a-InGaZnO₄ (cooling rate 270 K/ps), O atom (bonded to 2 In and 1 Ga at 1.86 to 2.26 Å), defect-free, melt-quenched sample 5 / HSE06 on r2SCAN geometries (remark: such values missed their lab check; a learned potential made the glass) / ¹⁷O quadrupole coupling constant (C_Q): 5.38 MHz